Calculated properties

the VPt2/InGaP2(110) contact was studied in r²SCAN with HSE06 band edges (remark: this method failed its lab check), where its electron barrier equals 0.93 eV and its hole barrier equals 0.80 eV.
the CuAl2/AlAs(110) contact was studied in r²SCAN with HSE06 band edges (remark: this method failed its lab check), where its electron barrier equals 0.84 eV and its hole barrier equals 1.15 eV.
Within r²SCAN with HSE06 band edges, the LaNi3/6H-SiC(0001) contact (remark: this method failed its lab check) is found to have an electron barrier of 1.09 eV and a hole barrier of 1.82 eV.
Within r²SCAN+rVV10 with HSE06 band edges, Ag(110) (Fm-3m) deposited on Sc2O3(110) (Ia-3) (remark: this method failed a lab check: a barrier's change between two metals on one substrate) is found to have an electron barrier of 2.24 eV and a hole barrier of 3.45 eV.
Within r²SCAN with HSE06 band edges, the NiSi/Si(111) contact, with segregated In (remark: this method failed its lab check) is found to have an electron barrier of 0.61 eV and a hole barrier of 0.51 eV.
ZrIr3(110) (Pm-3m) deposited on Sb2S3(100) (Pnma) was studied in r²SCAN+rVV10 with HSE06 band edges (remark: this method failed a lab check: a barrier's change between two metals on one substrate), where its electron barrier equals 0.72 eV and its hole barrier equals 1.07 eV.
Within r²SCAN+rVV10 with HSE06 band edges, Fm-3m NdTe(100) on P21/c La2SiO5(010) (remark: this method failed a lab check: a barrier's change between two metals on one substrate; 4f levels left out) is found to have an electron barrier of 1.44 eV and a hole barrier of 4.80 eV.
Within r²SCAN with HSE06 band edges, Ta on Ga2AsP(110) (remark: this method failed a lab check: a barrier's change between two contacts on one III–V crystal; this method failed a lab check: a barrier's change between two nitrides or other such compounds on Si or Ge) is found to have an electron barrier of 1.39 eV and a hole barrier of 0.41 eV.
Within r²SCAN with HSE06 band edges, the PdGe/InAlAs2(001) contact (remark: this method failed a lab check: a barrier's change between two contacts on one III–V crystal; this method failed a lab check: a barrier's change between two nitrides or other such compounds on Si or Ge) is found to have an electron barrier of 0.63 eV and a hole barrier of 0.73 eV.
Ba3SnO(100) (Pm-3m) deposited on BaTiO3(110) (P4mm) was studied in r²SCAN+rVV10 with HSE06 band edges (remark: this method failed a lab check: a barrier's change between two metals on one substrate), where its electron barrier equals -0.01 eV and its hole barrier equals 3.29 eV.
Within r²SCAN+rVV10 with HSE06 band edges, V2GaC(0001) (P6_3/mmc) deposited on ZrO2(001) (P4_2/nmc) (remark: this method failed a lab check: a barrier's change between two metals on one substrate) is found to have an electron barrier of 0.88 eV and a hole barrier of 4.81 eV.
Within r²SCAN with HSE06 band edges, the BeAu/AlGaN2(10-10) contact (remark: this method failed its lab check) is found to have an electron barrier of 1.93 eV and a hole barrier of 2.26 eV.